At the HSE06 level, K<sub>2</sub>Pd(SeO<sub>4</sub>)<sub>2</sub> in P-1, no. 2 shows a calculated least direct gap of 3.85 eV and a calculated band gap with spin-orbit coupling of 3.79 eV.